{"formula": "Hf3Ta2N5", "sg": "C2/m, No. 12", "case": "(001) biaxial strain, ε = +2.4%", "xc": "r²SCAN", "atomic volume [A^3/atom]": 11.5}